Calculated properties

## CsCl-type SiRu, vanadium substituting for Si, on 1 of 16 sublattice sites
PW91 results
DOS within ~0.4 eV of E_F: 0.258 states/eV per atom
spin polarization near the Fermi level: 36.15 %
total spin moment per cell: 0.994 μ_B
maximum atom-resolved spin moment: 0.909 μ_B

## bcc Ta
DFT (PBE) results
DOS within ~0.4 eV of E_F: 1.318 states/eV per atom

## GeSi3C3Sn (P3m1, No. 156), N substituting for C (next to 3 Si and 1 Sn), x_N = 8.33%
r2SCAN+D3(BJ) results
DOS within ~0.4 eV of E_F: 0.142 states/eV per atom

## SnMoS4 (P2_1/m, No. 11)
PBE+D3(BJ) results
DOS within ~0.4 eV of E_F: 0.253 states/eV per atom

## Fe3Co2Ni (P2/m)
PW91 results
DOS within ~0.4 eV of E_F: 0.903 states/eV per atom
spin polarization near the Fermi level: -67.84 %
maximum atom-resolved spin moment: 2.812 μ_B

## TiAl2 (Cmmm), neutral Al vacancy (site 1 of 3), 36-atom cell
DFT (PBE) results
DOS within ~0.4 eV of E_F: 0.546 states/eV per atom

## CoRuNi3Si10 (Imm2, No. 44)
DFT-LDA results
DOS within ~0.4 eV of E_F: 0.228 states/eV per atom
alloy formation enthalpy from the Immm parent compounds Co2Ni3Si10 and Ru2Ni3Si10: 0.280 meV/atom

## C15 Laves phase BaPd2
DFT (PBEsol) results
DOS within ~0.4 eV of E_F: 0.302 states/eV per atom